- clean and atomically smooth fcc Al(111) surface, primitive surface mesh: DFT (r2SCAN) (remark: not checked against measurements) interband share of electron reflection 0.03
- Pnma Rh2Si(010) with a flat, clean surface, primitive surface mesh: DFT (r2SCAN) (remark: not checked against measurements) interband share of electron reflection 0.33
- Al-terminated L12 Al3Sc(100) with a flat, clean surface, primitive surface mesh: DFT (r2SCAN) (remark: not checked against measurements) interband share of electron reflection 0.04
- clean and atomically smooth fcc Rh(310) surface, primitive surface mesh: DFT (r2SCAN) (remark: not checked against measurements) interband share of electron reflection 0.44
- Co-terminated fluorite CoSi2(100) with a flat, clean surface, primitive surface cell: DFT (r2SCAN) (remark: not checked against measurements) interband share of electron reflection 0.33
- bare MnP-type PtSi(010) with an atomically flat surface, primitive surface mesh: DFT (r2SCAN) (remark: not checked against measurements) interband share of electron reflection 0.10
- hcp Ru(11-22) with a flat, clean surface, primitive surface mesh: DFT (r2SCAN) (remark: not checked against measurements) interband share of electron reflection 0.55
- Al/Cu-terminated C2/m CuAl(100) with a flat, clean surface, primitive surface cell, cell with β = 125°: DFT (r2SCAN) (remark: not checked against measurements) interband share of electron reflection 0.24
- bare MnP-type PdSi(010) with an atomically flat surface, primitive surface mesh: DFT (r2SCAN) (remark: not checked against measurements) interband share of electron reflection 0.30
- Mo-terminated A15 Mo3Si(111) with a flat, clean surface, primitive surface cell: DFT (r2SCAN) (remark: not checked against measurements) interband share of electron reflection 0.75
- clean Si-terminated TiSi(100) surface (FeB-type structure), terminated with the top layer 0.57 Å above the next ((Si)) layer, (1×1) surface cell: DFT (r2SCAN) (remark: not checked against measurements) interband share of electron reflection 0.24
- H/fcc Cu(111) (ordered, one H atom per 1×1 cell), primitive surface mesh: DFT (r2SCAN) (remark: not checked against measurements; the layer's order was imposed; the layer has no moiré or disorder to scatter from) interband share of electron reflection 0.00
- clean Sc-terminated ScSi(010) surface (CrB-type structure), terminated with the top layer 0.58 Å above the next ((Si)) layer, (1×1) surface cell: DFT (r2SCAN) (remark: not checked against measurements) interband share of electron reflection 0.14
- Al-terminated CsCl-type NiAl(210) with a flat, clean surface, primitive surface cell: DFT (r2SCAN) (remark: not checked against measurements) interband share of electron reflection 0.09
- clean Si-terminated NiSi(011) surface (MnP-type structure), terminated with the top layer 0.78 Å above the next ((Ni)) layer, (1×1) surface cell: DFT (r2SCAN) (remark: not checked against measurements) interband share of electron reflection 0.53
- ideal flat Si-terminated MoSi2(112) surface of the C11b phase, free of adsorbates, terminated with the top layer 0.65 Å above the next ((Mo)) layer, (1×1) surface cell: DFT (r2SCAN) (remark: not checked against measurements) interband share of electron reflection 0.03